An In atom (bonded to 5 O and 1 H; to 6 O without the defect; 1.93 Å from the defect) at an O vacancy with one H 3.0 Å away (charge -1; as H on metal; the missing O was bonded to 1 In, 1 Ga and 1 Zn; the metals nearest to the vacant site are Zn at 1.6 Å, In at 2.0 Å, Ga at 2.5 Å, Zn at 3.1 Å and Zn at 3.5 Å) in a-InGaZnO₄ model prepared by cooling at 270 K/ps was studied in r2SCAN meta-GGA (remark: such values missed their lab check, which had only other elements; a learned potential made the glass; it may ionize in a larger cell; metals trap two of the electrons, and in HSE06 such forms are almost never as stable as charge +1; includes a lasting rearrangement of the glass), where its quadrupole coupling C_Q of ¹¹⁵In equals 191 MHz and its field-gradient asymmetry η equals 0.64.
Within LAK on r²SCAN geometries, an In atom (bonded to 6 O; to 5 O without the defect; 2.67 Å from the defect) at interstitial H (charge +1; as a hydroxyl; nearest metals Ga at 2.5 Å, In at 2.7 Å, In at 2.7 Å, Ga at 2.8 Å and In at 3.1 Å) in amorphous In-Ga-O with In:Ga = 1:1 (remark: such values missed their lab check, which had only other elements; a learned potential made the glass) is found to have a quadrupole coupling C_Q of ¹¹⁵In of 299 MHz.
Within LAK on r²SCAN geometries, an In atom (bonded to 6 O at 2.07 to 2.39 Å) in amorphous In-Ga-Zn oxide (In:Ga:Zn = 10:1:1) (defect-free, quenched sample 7) (remark: such values missed their lab check, which had only other elements; a learned potential made the glass) is found to have a quadrupole coupling C_Q of ¹¹⁵In of 257 MHz.
An In atom (bonded to 5 O at 2.06 to 2.30 Å) in amorphous In-Ga-Zn oxide (In:Ga:Zn = 1:2:1) (defect-free, quenched sample 7) was studied in r²SCAN with semicore states (remark: such values missed their lab check, which had only other elements; a learned potential made the glass), where its quadrupole coupling C_Q of ¹¹⁵In equals 249 MHz.
Within HSE06 on r²SCAN geometries, an In atom (bonded to 6 O; 3.99 Å from the defect) at interstitial H (charge +1; as a hydroxyl; nearest metals In at 2.3 Å, In at 2.5 Å, In at 2.8 Å, In at 2.8 Å and In at 2.8 Å) in amorphous In-Ga-O with In:Ga = 2:1 (remark: such values missed their lab check, which had only other elements; a learned potential made the glass) is found to have a quadrupole coupling C_Q of ¹¹⁵In of 198 MHz.
An In atom (bonded to 6 O at 2.12 to 2.34 Å) (the 3rd highest in coupling of 3 such) in amorphous In-Zn oxide (In:Zn = 5:1) (defect-free, quenched sample 4) was studied in LAK on r²SCAN geometries (remark: such values missed their lab check, which had only other elements; a learned potential made the glass; the sign means little, as η is near 1), where its quadrupole coupling C_Q of ¹¹⁵In equals -181 MHz.
Within LAK on r²SCAN geometries, an In atom (bonded to 6 O at 2.06 to 2.61 Å) in amorphous In-Zn-O with In:Zn = 1:2 (defect-free, quenched sample 6) (remark: such values missed their lab check, which had only other elements; a learned potential made the glass) is found to have a quadrupole coupling C_Q of ¹¹⁵In of -225 MHz.
Within r2SCAN meta-GGA, an In atom (bonded to 5 O; 3.65 Å from the defect) at an O vacancy with one H 2.4 Å away (charge -1; as H on metal; the missing O was bonded to 2 In, 1 Ga and 1 Zn; the metals nearest to the vacant site are In at 1.7 Å, Ga at 1.9 Å, Zn at 2.3 Å, In at 2.6 Å and Zn at 3.4 Å) in amorphous In-Ga-Zn oxide (In:Ga:Zn = 1:3:6) (remark: such values missed their lab check, which had only other elements; a learned potential made the glass; it may ionize in a larger cell; metals trap two of the electrons, and in HSE06 such forms are almost never as stable as charge +1) is found to have a quadrupole coupling C_Q of ¹¹⁵In of 247 MHz and a field-gradient asymmetry η of 0.40.
An In atom (bonded to 5 O at 2.12 to 2.21 Å) in amorphous In-Ga-O with In:Ga = 1:2 (defect-free, quenched sample 8) was studied in r²SCAN with semicore states (remark: such values missed their lab check, which had only other elements; a learned potential made the glass), where its quadrupole coupling C_Q of ¹¹⁵In equals -194 MHz.
An In atom (bonded to 5 O; 2.83 Å from the defect) at an O vacancy (charge +2; the missing O was bonded to 3 In and 1 Zn; nearest metals In at 2.3 Å, In at 2.5 Å, In at 2.6 Å, In at 2.8 Å and Zn at 2.9 Å) in amorphous In-Zn-O with In:Zn = 2:1 was studied in r2SCAN meta-GGA (remark: such values missed their lab check, which had only other elements; a learned potential made the glass; includes a lasting rearrangement of the glass), where its quadrupole coupling C_Q of ¹¹⁵In equals 166 MHz and its field-gradient asymmetry η equals 0.53.
An In atom (bonded to 6 O at 2.13 to 2.26 Å) in amorphous In-Zn-O with In:Zn = 1:3 (defect-free, quenched sample 5) was studied in r²SCAN with semicore states (remark: such values missed their lab check, which had only other elements; a learned potential made the glass), where its quadrupole coupling C_Q of ¹¹⁵In equals -160 MHz.
An In atom (bonded to 6 O at 2.10 to 2.27 Å) in amorphous In-Ga-O with In:Ga = 3:1 (defect-free, quenched sample 7) was studied in LAK on r²SCAN geometries (remark: such values missed their lab check, which had only other elements; a learned potential made the glass; the sign means little, as η is near 1), where its quadrupole coupling C_Q of ¹¹⁵In equals -166 MHz.
An In atom (bonded to 5 O at 2.09 to 2.17 Å) in amorphous In-Ga-Zn-O (In:Ga:Zn = 2:3:1) (defect-free, quenched sample 8) was studied in r²SCAN with semicore states (remark: such values missed their lab check, which had only other elements; a learned potential made the glass), where its quadrupole coupling C_Q of ¹¹⁵In equals 139 MHz.
An In atom (bonded to 4 O at 2.01 to 2.09 Å) in amorphous In-Ga-Zn oxide (In:Ga:Zn = 2:1:2) (defect-free, quenched sample 7) was studied in LAK on r²SCAN geometries (remark: such values missed their lab check, which had only other elements; a learned potential made the glass; the sign means little, as η is near 1), where its quadrupole coupling C_Q of ¹¹⁵In equals 170 MHz.
An In atom (bonded to 6 O; 2.92 Å from the defect) at interstitial H (charge +1; as a hydroxyl; nearest metals Zn at 2.4 Å, Ga at 2.5 Å, Zn at 2.5 Å, In at 2.9 Å and In at 3.1 Å) in amorphous In-Ga-Zn-O (In:Ga:Zn = 3:2:1) was studied in r2SCAN meta-GGA (remark: such values missed their lab check, which had only other elements; a learned potential made the glass), where its quadrupole coupling C_Q of ¹¹⁵In equals 172 MHz and its field-gradient asymmetry η equals 0.60.
An In atom (bonded to 5 O; 3.89 Å from the defect) at an O vacancy holding two H (charge 0; as two H on metals; the missing O was bonded to 1 In, 1 Ga and 2 Zn; nearest metals Ga at 1.6 Å, Zn at 1.9 Å, In at 2.5 Å, Zn at 2.7 Å and Zn at 3.4 Å) in amorphous In-Ga-Zn-O (In:Ga:Zn = 4:2:3) was studied in r2SCAN meta-GGA (remark: such values missed their lab check, which had only other elements; a learned potential made the glass), where its quadrupole coupling C_Q of ¹¹⁵In equals 237 MHz and its field-gradient asymmetry η equals 0.61.